O_i near the a-HfO2/a-InGa3Zn2O8 interface, 2.5 Å inside amorphous HfO2 from interface 1, 2×Hf + 1×O bonding in charge state +2, 3×Hf + 1×Zn in charge state -2 by TASK (remark: one site in one model; shallow levels aren't counted; includes a wider rearrangement of the stack; the defect moves or rebonds away from this site; its depth differs with its charge) -> stable charge state at the VBM of amorphous InGa3Zn2O8 2 e, stable charge state at the CBM of amorphous InGa3Zn2O8 -2 e
Al-site Zn near the a-Al2O3/a-InGa3Zn2O8 interface, site in the amorphous Al2O3 film, 0.2 Å off interface 2, CN = 4 (O) by HISS (remark: one site in one model; shallow levels aren't counted) -> stable charge state at the VBM of amorphous InGa3Zn2O8 1 e, stable charge state at the CBM of amorphous InGa3Zn2O8 -1 e